First-principles data

one-shot HSE06 on r2SCAN+rVV10 orbitals and geometries run on freestanding (110)-oriented tetragonal ZrO2 (P42/nmc) thin film with a thickness of 6 cation layers, indexed on a 3.6 × 3.6 × 5.2 Å cell, in-plane lattice relaxed, with areas as cut, bare (remark: this method missed its lab check; the k-mesh can miss a band edge) finished: E_vac − E_VBM(bulk) averaged over both surfaces = 8.91 eV
optB88-vdW//rev-vdW-DF2 run on cubic zirconium carbide (remark: not checked against measurements) finished: enthalpy of formation = -0.97 eV atom⁻¹ [experimental value: formation enthalpy -197 kJ/mol (fcc metal sublattice, 298 K)]
ωB97M-V//ωB97X-D3(BJ) run on dissociative electron attachment to gas-phase RhCl2(OH) producing RhCl2⁻ and OH (remark: not checked against measurements; a ground state's spin is unsure) finished: thermodynamic energy threshold E_thr at 0 K = -1.29 eV
B2GP-PLYP-D3(BJ)//ωB97X-D3(BJ) run on gas-phase dissociation Ti(NMe2)2 → Ti(NMe2) + NMe2 (remark: not checked against measurements; a ground state's spin is unsure) finished: bond dissociation energy D_0 = 3.62 eV
r2SCAN run on Pca2₁ HfO2 with 6.25% Sc on cation sites, compensated by vacancies on 1.56% of O sites, (111) film at -1% biaxial strain, one quasi-random Hf30Sc2O63 cell (remark: not checked against measurements) finished: mean static relative permittivity at constant strain = 20.7, ε_zz^S (static, z along the film normal) = 21.2, average high-frequency dielectric constant ε_∞ = 4.68, ε_aa(0) at fixed strain, a being the long axis = 18.5, κ along b (static, fixed strain) = 22.0, static relative permittivity ε_r along the polar c-axis at constant strain = 21.6
HSE06 run on HfO2 (space group Pca21), Ta migration by the interstitial mechanism, path: the lowest for long-range travel along one line, charge +2 (remark: depends on the cell's size; a rival form or path lies close; the supercell may bias an open shell's anisotropy; not checked against measurements) finished: dE_m/dε for in-plane biaxial strain, (001) plane (ε > 0 in tension) = -152 meV/%, strain coefficient of the migration energy under uniaxial tension along [100] = -106 meV/%
RPBE on rev-vdW-DF2 geometries run on Mg single atom + V_S(top) in free-standing 1H-NbS2 monolayer (remark: not checked against measurements) finished: through-sheet diffusion barrier from above, starting at the landing site = 2.09 eV, energy barrier for penetration through the sheet from below, measured from the landing site = 2.07 eV
ωB97M-V/SMD//B3LYP-D4 run on second intermediate in the aqueous cleavage of the Si-N bond of Si(OH)3-NHSiH3 (a cluster model of silicon nitride) by NH2OH (by its O), 3 further explicit waters, etchant at 1 mol/L, associative path; at this point: adduct finished: bond order (Wiberg) of the Si–N linkage to the departing fragment = 0.37, IAO net charge q(Si) of the central atom = 1.85 e, IAO-derived partial atomic charge on the N being displaced = -0.94 e
PBE0-D3(BJ)//ωB97X-D3(BJ) run on the gas-phase dissociative electron attachment e⁻ + MoHCl2 → MoCl2 + H⁻ (remark: not checked against measurements) finished: thermodynamic energy threshold E_thr at 0 K = 1.80 eV
binary-encounter-Bethe (BEB) theory on Hartree-Fock orbitals with an ωB97M-V threshold run on gaseous AlH2(OtBu), name: (tert-butoxo)dihydridoaluminium (remark: not checked against measurements) finished: electron-impact ionization rate constant (Maxwellian EEDF, T_e = 2 eV) = 2.4e-16 m³/s, electron-impact ionization rate constant (Maxwellian EEDF, T_e = 3 eV) = 2.3e-15 m³/s, electron-impact ionization rate constant (Maxwellian EEDF, T_e = 5 eV) = 1.7e-14 m³/s, electron-impact ionization rate constant (Maxwellian EEDF, T_e = 10 eV) = 9.8e-14 m³/s
HSE06 on r2SCAN geometries run on amorphous InGaZnO4 (cooled at 3 K/ps), In atom (bonded to 6 O; 3.19 Å from the defect) at interstitial H (charge -1; as H on metal; nearest metals Ga at 1.6 Å, Zn at 1.8 Å, Zn at 2.5 Å, Ga at 2.6 Å and Zn at 2.7 Å) (remark: such values missed their lab check, which had only other elements; a learned potential made the glass; usually not the lowest form at this charge) finished: ¹¹⁵In NMR quadrupolar coupling parameter C_Q = 315 MHz
r2SCAN+rVV10 run on freestanding 2H-MoS2 (monolayer, 2% biaxial tensile strain) with one adsorbed S atom finished: ground-state charge for electron chemical potential at midgap = 0.00 e
transition-state theory on rev-vdW-DF2//r2SCAN+rVV10 run on bare Ru(0001) slab, reaction Ta(NMe2)5 → C10H29N5Ta* + H* (by C-H scission; Ta(NMe2)5 = pentakis(dimethylamido)tantalum) at a full inhibitor layer of aniline (bound by aniline → C6H6N* + ½ H2; 1.9 per nm²), 1.57 nm² cell, gas at 10 Pa (remark: not checked against measurements; a product has no bond to the surface, and might desorb; with estimated vibrations) finished: log10 of the back-reaction rate constant in s⁻¹ at 250 °C = 11.4
HSE06 ΔSCF on r2SCAN+rVV10 geometries run on bare Si(100), with buckled dimers (p(2×2)), surface Si atom (bonded to 3 Si, and to O of the adsorbate; 0.3 Å below the adsorbate-free surface's top heavy atom) beside reacted CF3COOH (split into C2F3O2 (on Si) and H (on Si)), coverage 0.85 per nm² (remark: other products may be lower) finished: Si 2p3/2 binding energy (referenced to the vacuum level of the adsorbate-free surface, calibrated to one measured line) = 105.26 eV, Si 2p3/2 BE shift from the substrate signal = 0.97 eV
ωB97M-V//ωB97X-D3(BJ) run on H2SO4⁻(g, loosely bound complex) → HOSO3(g) + H⁻(g), parent molecule: sulfuric acid (remark: not checked against measurements) finished: dissociation energy at 0 K = 5.69 eV
RPBE on rescaled r2SCAN geometries run on NbAs (space group I41md), free-standing 0.45 nm thick (112) film, 4 atomic layers, unlike faces with the top one Nb-terminated (remark: this method missed its lab check on elements' work functions; counted from a Fermi level inside its gap) finished: average work function of the top and bottom surfaces = 4.41 eV
ωB97M-V//ωB97X-D3(BJ) run on gas-phase dissociation PhNMe2⁺ → C7H8N (SMILES C[N]c1ccccc1) + CH3⁺, parent molecule: N,N-dimethylaniline (remark: not checked against measurements) finished: dissociation energy at 0 K = 5.60 eV
HSE06 run on 4H-silicon carbide, point defect Pb(C), on the 2b site with 4 Si neighbours at a mean 1.88 Å (remark: spin-orbit coupling matters here, and is left out; a charge may not be stable; the host's gap may be too narrow) finished: (3+/2+) thermodynamic transition level above the valence band edge = 0.25 eV, (3+/2+) thermodynamic transition level below the conduction band edge = 2.89 eV
LC-ωPBE run on Si dangling bond backed by two O and one Si near the SiO2/Si(001) interface (model 2), 0.9 Å into the amorphous SiO2 from interface 1, total charge 0, reaction: Si• + HCl → Si-Cl + H (remark: one path at one site in one model; not checked against measurements) finished: IS energy referenced to the separated reactants, neutral dangling bond and gas-phase HCl = 0.06 eV, final-state energy relative to the isolated neutral dangling bond and gas-phase HCl = 0.18 eV, reaction energy for infinitely separated reactants and products = 0.15 eV
RPBE run on cubic Mo (molybdenum) (space group No. 229), impurity-diffusion jump of one rhodium atom into a neighboring molybdenum vacancy, 2.73 Å jump with fractional vector 0.5, 0.5, 0.5 (remark: not checked against measurements) finished: forward hop barrier = 0.79 eV
PBE0-D3(BJ)//ωB97X-D3(BJ) run on product complex of the gas-phase ligand exchange Ir(acac)(CO)2 + SiH2Cl2 → IrCl(CO)2 + SiH2ClOC(CH3)(CHC(CH3)(O)), singlet; acac: acetylacetonate (remark: not checked against measurements) finished: ΔH_298 with respect to the isolated reactants = -31.1 kJ mol⁻¹
B2GP-PLYP-D3(BJ)//ωB97X-D3(BJ) run on gaseous Si(NH2)3, name: triamidosilicon (remark: not checked against measurements) finished: IE_v = 6.73 eV, adiabatic ionization energy = 5.30 eV, electron affinity at the fixed neutral geometry = 0.14 eV, adiabatic electron affinity (EA_a) = 0.66 eV, first VDE of the corresponding monoanion = 1.39 eV
r2SCAN run on amorphous Ga-Zn-O with Ga:Zn = 1:2, O atom (bonded to 1 Ga and 3 Zn; 3.55 Å from the defect) at interstitial H (charge +1; as a hydroxyl; nearest metals Ga at 2.4 Å, Zn at 2.5 Å, Zn at 2.6 Å, Ga at 2.8 Å and Zn at 3.1 Å) (remark: not checked against measurements; a learned potential made the glass; without the cell's charged background, about 0.2 eV higher per unit of positive charge; with the core hole its sign may differ) finished: O 1s binding energy shift in the initial-state approximation, relative to the O mean in the pristine film = 0.43 eV, initial-state contribution to the O 1s binding energy shift, referenced to the same atom with no defect present = 0.19 eV
r2SCAN (VASP) run on cubic AlP (aluminum phosphide) (space group No. 216), Tl substituting for Al at an intrinsic stacking fault (ISF) on (111), charge 0 (remark: not checked against measurements; no larger than its uncertainty) finished: change in the fault energy per 1% of sites (of the Al sites, estimated for a dilute random solution) = 0.2 mJ/m²
HSE06 (relaxed in HSE06) + transition-state theory with r2SCAN prefactors run on hydrogen interstitial (H_i) in a-In-Ga-Zn-O with In:Ga:Zn = 5:1:6, 162-atom sample no. 2 (remark: a learned potential made the glass; the activation energy is too high, to judge by measurements) finished: E_a from an Arrhenius fit of the defect diffusivity over 100–400 °C, charge state +1 = 0.87 eV, log D_0 (base 10, D_0 in cm²/s) from the Arrhenius relation D = D_0 exp(-E_a/kT), q = +1, 100 to 400 °C = -2.4
r2SCAN+rVV10 with HSE06 band edges run on 2H-MoSe2 (space group P63/mmc), interstitial Ta, with the pure elements as reservoirs (remark: a lower state may be missing; not checked against measurements) finished: ΔH_f (E_F = E_VBM + E_g/2) = 4.08 eV, energetically most favorable charge state, Fermi level halfway between VBM and CBM = 2 e
r2SCAN+rVV10//rev-vdW-DF2 run on reaction Ru(acac)3* + H* → Ru(acac)2* + Hacac* on Ru/Si-terminated CsCl-type RuSi(110), Hacac: acetylacetone (enol), acac: acetylacetonate (remark: the same calculation in rev-vdW-DF2 missed its lab check; the path may rise further; only an estimate, as no saddle converged) finished: energy barrier measured from the isolated adsorbed reactants = 1.42 eV
HSE06 (partly with r2SCAN force constants) + T-matrix and Boltzmann transport run on beta-Si3N4 (space group P63/m), S on N's site, 2c (on the threefold axis) N site, charge +1, no free-carrier scattering, averaged over directions (remark: the same calculation in r2SCAN missed its lab check on dopants that give free carriers; the defect's scattering is probably a little low; this method makes the pure crystal's conductivity far too high) finished: κ_L at 300 K with 1 × 10¹⁷ defects/cm³ = 204 W m-1 K-1, lattice thermal conductivity (LTC) with 1 × 10^18 defects/cm^3 at T = 300 K = 202 W m-1 K-1, lattice thermal conductivity κ_l (300 K, 1e19 defects/cm³) = 184 W m-1 K-1, lattice thermal conductivity κ_L (300 K, 1e20 defects/cm³) = 123 W m-1 K-1, phononic thermal conductivity at 300 K with 1 × 10²¹ defects per cubic centimetre = 57.0 W m-1 K-1
PBEsol run on Pca2₁ Hf0.5Zr0.5O2 with In on 3.12% and Ta on 3.12% of the cation sites, stress-free, one quasi-random Hf15Zr15InTaO64 cell, single domain, axis 1 the long one and 3 along the polarization as counted from fluorite (remark: not checked against measurements) finished: 33 component of the piezoelectric stress tensor e = -1.45 C/m², 31 component of the piezoelectric stress tensor e = -1.71 C/m², 32 component of the piezoelectric stress tensor e = -1.58 C/m², 15 component of the piezoelectric stress tensor e = -0.26 C/m², 24 component of the piezoelectric stress tensor e = 0.71 C/m²
ωB97M-V//r2SCAN+rVV10 run on InF3(01-12) surface, ligand transfer F* + Si(CH3)4 → CH3* + SiF(CH3)3, which hands CH3 to a top In atom (originally bonded to 6 F), 1.17 nm² cell (remark: not checked against measurements) finished: energy of adsorption before the reaction step (negative if bound) = -0.41 eV, energy of the separated products relative to the separated reactants = -0.03 eV, energy of reaction from the isolated reactants to the adsorbed products, without desorption = -1.06 eV, reaction energy of the product desorption step = 1.03 eV
r2SCAN+rVV10 run on single-layer PtSe2 stacked on polar single-layer Ga2S3 with the α-In2Se3 structure, 1×1 on 1×1 cells, the polar layer strained to fit, as the polar layer's dipole switches from away from PtSe2 to toward it (remark: not checked against measurements) finished: ΔE per unit area = 1.21 meV Å⁻², change in the electrostatic potential jump across the slab (upper minus lower vacuum) = 2.875 V, Δ[E_VBM(PtSe2) − E_VBM(polar layer)] = -1.393 eV, change in the PtSe2 conduction band edge measured from the polar layer's conduction band edge = -1.430 eV, mean electrostatic potential shift Δφ at the atoms of PtSe2 minus that at the atoms of the polar layer = 1.373 V
harmonic transition-state theory on optB88-vdW//rev-vdW-DF2 run on H2* + Br* → HBr* + H* on an Al-terminated Al3Ti(110) slab (remark: the same calculation in rev-vdW-DF2 missed its lab check on barriers; DFT didn't follow the whole path) finished: common logarithm of the rate constant of the forward reaction in s⁻¹ per site, at 200 °C and unit coverages = -4.4, common logarithm of the rate constant of the forward reaction in s⁻¹ per site, at 300 °C and unit coverages = -2.0, common logarithm of the rate constant of the forward reaction in s⁻¹ per site, at 400 °C and unit coverages = -0.3, log10 of the reverse reaction rate per site in s⁻¹ at unit coverages and 300 °C = 11.3